With DFT (PBEsol), we obtain for Ag<sub>3</sub>PS<sub>4</sub> (Pmn2<sub>1</sub>) (remark: without LO-TO splitting) a top zone-centre optical mode of 520 cm⁻¹.